Calculated properties

Q: What does MACE-MPA-0 (machine-learned potential) give for rhombohedral Ti₂WHf₂C₅ (No. 160) (+1.5% uniaxial strain along [1-100])?
A: The energy relative to the unstrained cell is 3.224 meV/atom and the uniaxial stress, positive in tension is 6.136 GPa.